Calculated properties

InGaZnO4 (No. 10), (W_In + V_Ga) complex, Ga and Zn ordered in rows, charge +2, spin 1, on the In site with 6 O at a mean 2.19 Å, about C1 symmetry, nucleus: W with 7 O at 1.79 to 2.44 Å, part of the defect, 4.5 Å from the atom with the most spin by PBEsol on HSE06 geometries (remark: transition-metal guests' couplings missed their lab check; the PAW potential made test molecules' isotropic parts too large; the isotropic part lacks core polarization) → isotropic component of the ¹⁸³W hyperfine interaction -0.08 MHz
monoclinic HfO2 (P21/c), W on Hf's site, charge +1, spin 1/2, about C1 symmetry, nucleus: W with 7 O at 1.91 to 2.21 Å, part of the defect and with the most spin by DD-PBE0 on HSE06 geometries (remark: transition-metal guests' couplings missed their lab check; much of the isotropic part may be the PAW potential's error; the PAW potential made test molecules' isotropic parts too large; the orbital term is left out, and may be large; the isotropic part lacks core polarization) → isotropic component of the ¹⁸³W hyperfine interaction -195 MHz